First-principles data

C hopping along O-Si⁴⁺-O at a Si(110)/SiO2 interface, model A (around 8: Si-O-Si 129° and 153°) at +6.0% strain | PET-MAD (a learned potential) | energy difference for the hop (final minus initial) -0.821 eV | migration barrier height ΔE_m 1.57 eV
B migration along O–Si³⁺–O in amorphous SiO₂ containing an oxygen vacancy (site 1, Si–O–Si angles 115° and 127°) | r2SCAN (VASP, on a learned potential's structure) | energy difference for the hop (final minus initial) 0.739 eV | migration barrier height ΔE_m 3.86 eV
Li hopping along Si⁰-Si²⁺-O at a Si(001)/SiO2 interface, model A (entry 20: Si-Si 2.36 Å, Si-O-Si 139°) at +8.0% strain with charge +1 | PET-MAD (a learned potential) | energy difference for the hop (final minus initial) -0.675 eV | migration barrier height ΔE_m 0.106 eV
Si hopping along Si⁰-Si²⁺-O at a Si(001)/SiO2 interface, model A (entry 4: Si-Si 2.37 Å, Si-O-Si 126°) | PET-MAD (a learned potential) | energy difference for the hop (final minus initial) -1.14 eV | migration barrier height ΔE_m 0.0438 eV
Al jump in a-SiO₂ (model C, path O–Si⁴⁺–O, site 60, θ(Si–O–Si) = 131°, 129°) | PET-MAD (a learned potential) | energy difference for the hop (final minus initial) -1.21 eV | migration barrier height ΔE_m 1.53 eV
S hopping along Si²⁺-O-Si³⁺ at a Si(110)/SiO2 interface, model C (across 4: Si-O-Si 132°) | PET-MAD (a learned potential) | energy difference for the hop (final minus initial) -0.204 eV | migration barrier height ΔE_m 0.00256 eV
O hopping along Si³⁺-Si³⁺-O at a Si(110)/SiO2 interface, model H (entry 10: Si-Si 2.32 Å, Si-O-Si 122°) | PET-MAD (a learned potential) | energy difference for the hop (final minus initial) 6.49 eV | migration barrier height ΔE_m 7.18 eV
beryllium migration via Si³⁺–Si³⁺–O in Si(001)/SiO₂ interface model B (entry 1, d(Si–Si) = 2.26 Å, ∠Si–O–Si = 123°) | PET-MAD (a learned potential) | energy difference for the hop (final minus initial) 0.494 eV | migration barrier height ΔE_m 0.494 eV
migration of germanium along the 130° Si(IV)-O-Si(IV) bridge (no. 21) in model G of amorphous SiO₂ | HSE06 (VASP, on a learned potential's structure) | energy difference for the hop (final minus initial) -0.269 eV | migration barrier height ΔE_m 1.13 eV
As hopping along Si²⁺-Si²⁺-O at a Si(110)/SiO2 interface, model A (entry 42: Si-Si 2.34 Å, Si-O-Si 145°) | PET-MAD (a learned potential) | energy difference for the hop (final minus initial) -1.19 eV | migration barrier height ΔE_m 0.379 eV
O jump along Ge–CH₂–Si(IV) (substitutional Ge at one Si(IV) site and CH₂ at the O site) in -2.1%-strained amorphous SiO₂ (model B, across 48: Si–O–Si = 164°) | PET-MAD (a learned potential) | energy difference for the hop (final minus initial) -0.633 eV | migration barrier height ΔE_m 1.43 eV
Sb hopping along Si⁰-Si²⁺-O at a Si(111)/SiO2 interface, model A (entry 20: Si-Si 2.39 Å, Si-O-Si 135°) | PET-MAD (a learned potential) | energy difference for the hop (final minus initial) -1.07 eV | migration barrier height ΔE_m 0.423 eV
O-to-O hopping of P around Si⁴⁺ in model A of the Si(111)–SiO₂ interface (site 37, Si–O–Si = 159° and 132°) | PET-MAD (a learned potential) | energy difference for the hop (final minus initial) 1.12 eV | migration barrier height ΔE_m 2.22 eV
Si hopping along Si¹⁺-NH(for O)-C(for Si²⁺) at a Si(110)/SiO2 interface, model A (across 10: Si-O-Si 139°) | PET-MAD (a learned potential) | energy difference for the hop (final minus initial) -0.988 eV | migration barrier height ΔE_m 0.45 eV
B hopping along Ge(for Si²⁺)-N(for O)-C(for Si⁴⁺) at a Si(001)/SiO2 interface, model A (across 21: Si-O-Si 148°) | PET-MAD (a learned potential) | energy difference for the hop (final minus initial) -0.505 eV | migration barrier height ΔE_m 0.851 eV